4H-CSi, interstitial Fe, in the lowest form on its migration path by HSE (remark: a rival form or path lies close; the supercell may bias an open shell's anisotropy; not checked against measurements) => algebraically smallest eigenvalue of P$_{ij}$, the elastic dipole tensor, in the 0 charge state (positive if the crystal expands) 12.3 eV, intermediate principal elastic dipole component, charge 0 (sign convention: positive = expansive) 15.1 eV, elastic dipole tensor, max. principal value (q = 0, > 0 for expansion) 15.1 eV
HfO$_{2}$ (Pca2$_{1}$, orthorhombic), N-on-O substitution, in its lowest form at each charge by r²SCAN (remark: not checked against measurements) => lowest principal value of the force dipole tensor at defect charge q = -1, Fermi level at the top of the valence band (positive when it dilates the crystal) 0.8 eV, elastic dipole tensor, middle principal component, q = -1, E$_{F}$ at VBM, positive if the defect expands the lattice 5.4 eV, P$_{1}$ in the -1 charge state for E$_{F}$ = E$_{v}$ (elastic dipole principal values ordered P$_{1}$ ≥ P$_{2}$ ≥ P$_{3}$, positive for dilatation of the crystal) 5.7 eV
Si, substitutional B paired with interstitial Ni, in its lowest form at each charge by HSE => lowest principal value of the force dipole tensor at defect charge q = -1, Fermi level at the top of the valence band (positive when it dilates the crystal) -9.2 eV, elastic dipole tensor, middle principal component, q = -1, E$_{F}$ at VBM, positive if the defect expands the lattice -9.2 eV, P$_{1}$ in the -1 charge state for E$_{F}$ = E$_{v}$ (elastic dipole principal values ordered P$_{1}$ ≥ P$_{2}$ ≥ P$_{3}$, positive for dilatation of the crystal) -8.6 eV
sapphire (Al$_{2}$O$_{3}$), P-on-Al substitution, in its lowest form at each charge by HSE (remark: the supercell may bias an open shell's anisotropy; not checked against measurements) => lowest principal value of the force dipole tensor at defect charge q = -1, Fermi level at the top of the valence band (positive when it dilates the crystal) 8.2 eV, elastic dipole tensor, middle principal component, q = -1, E$_{F}$ at VBM, positive if the defect expands the lattice 21.3 eV, P$_{1}$ in the -1 charge state for E$_{F}$ = E$_{v}$ (elastic dipole principal values ordered P$_{1}$ ≥ P$_{2}$ ≥ P$_{3}$, positive for dilatation of the crystal) 21.3 eV
beta-Ga$_{2}$O$_{3}$ (C2/m, monoclinic), C-on-O substitution paired with a N-on-O substitution, in its lowest form at each charge by r²SCAN (remark: not checked against measurements) => lowest principal value of the force dipole tensor at defect charge q = +3, Fermi level at the top of the valence band (positive when it dilates the crystal) 2.2 eV, elastic dipole tensor, middle principal component, q = +3, E$_{F}$ at VBM, positive if the defect expands the lattice 14.2 eV, P$_{1}$ in the +3 charge state for E$_{F}$ = E$_{v}$ (elastic dipole principal values ordered P$_{1}$ ≥ P$_{2}$ ≥ P$_{3}$, positive for dilatation of the crystal) 19.3 eV
C (Fd-3m), interstitial C, in its lowest form at each charge by HSE => lowest principal value of the force dipole tensor at defect charge q = -1, Fermi level at the top of the valence band (positive when it dilates the crystal) 7.2 eV, elastic dipole tensor, middle principal component, q = -1, E$_{F}$ at VBM, positive if the defect expands the lattice 22.2 eV, P$_{1}$ in the -1 charge state for E$_{F}$ = E$_{v}$ (elastic dipole principal values ordered P$_{1}$ ≥ P$_{2}$ ≥ P$_{3}$, positive for dilatation of the crystal) 64.8 eV
ordered Hf$_{0.5}$Zr$_{0.5}$O$_{2}$ (Pc, monoclinic), Al-on-Zr substitution paired with a N-on-O substitution, an ordered alloy, in its lowest form at each charge by HSE (remark: the supercell may bias an open shell's anisotropy; not checked against measurements) => lowest principal value of the force dipole tensor at defect charge q = +1, Fermi level at the top of the valence band (positive when it dilates the crystal) -0.1 eV, elastic dipole tensor, middle principal component, q = +1, E$_{F}$ at VBM, positive if the defect expands the lattice 1.4 eV, P$_{1}$ in the +1 charge state for E$_{F}$ = E$_{v}$ (elastic dipole principal values ordered P$_{1}$ ≥ P$_{2}$ ≥ P$_{3}$, positive for dilatation of the crystal) 3.9 eV
GaInO$_{4}$Zn (P2/m, monoclinic), Al-on-Zn substitution paired with interstitial F, with its cations ordered, in its lowest form at each charge by r²SCAN (remark: not checked against measurements) => algebraically smallest eigenvalue of P$_{ij}$, the elastic dipole tensor, in the 0 charge state (positive if the crystal expands) -0.8 eV, intermediate principal elastic dipole component, charge 0 (sign convention: positive = expansive) 9.8 eV, elastic dipole tensor, max. principal value (q = 0, > 0 for expansion) 10.9 eV
GaN, Hf-on-Ga substitution, in its lowest form at each charge by r²SCAN (remark: not checked against measurements) => lowest principal value of the force dipole tensor at defect charge q = +1, Fermi level at the top of the valence band (positive when it dilates the crystal) 4.9 eV, elastic dipole tensor, middle principal component, q = +1, E$_{F}$ at VBM, positive if the defect expands the lattice 11.1 eV, P$_{1}$ in the +1 charge state for E$_{F}$ = E$_{v}$ (elastic dipole principal values ordered P$_{1}$ ≥ P$_{2}$ ≥ P$_{3}$, positive for dilatation of the crystal) 11.1 eV
β-N$_{4}$Si$_{3}$, Mg-on-Si substitution paired with interstitial O, in its lowest form at each charge by DD-r²SCAN (remark: not checked against measurements) => lowest principal value of the force dipole tensor at defect charge q = -2, Fermi level at the top of the valence band (positive when it dilates the crystal) 7.1 eV, elastic dipole tensor, middle principal component, q = -2, E$_{F}$ at VBM, positive if the defect expands the lattice 20.9 eV, P$_{1}$ in the -2 charge state for E$_{F}$ = E$_{v}$ (elastic dipole principal values ordered P$_{1}$ ≥ P$_{2}$ ≥ P$_{3}$, positive for dilatation of the crystal) 27.8 eV
AlN, C-on-N substitution paired with interstitial H, in its lowest form at each charge by r²SCAN (remark: the pair may not be bound; not checked against measurements) => lowest principal value of the force dipole tensor at defect charge q = -2, Fermi level at the top of the valence band (positive when it dilates the crystal) 1.7 eV, elastic dipole tensor, middle principal component, q = -2, E$_{F}$ at VBM, positive if the defect expands the lattice 16.9 eV, P$_{1}$ in the -2 charge state for E$_{F}$ = E$_{v}$ (elastic dipole principal values ordered P$_{1}$ ≥ P$_{2}$ ≥ P$_{3}$, positive for dilatation of the crystal) 17.3 eV
sinoite (N$_{2}$OSi$_{2}$), C-on-N substitution, in its lowest form at each charge by DD-r²SCAN (remark: the supercell may bias an open shell's anisotropy; not checked against measurements) => algebraically smallest eigenvalue of P$_{ij}$, the elastic dipole tensor, in the 0 charge state (positive if the crystal expands) 2.2 eV, intermediate principal elastic dipole component, charge 0 (sign convention: positive = expansive) 4.8 eV, elastic dipole tensor, max. principal value (q = 0, > 0 for expansion) 6.6 eV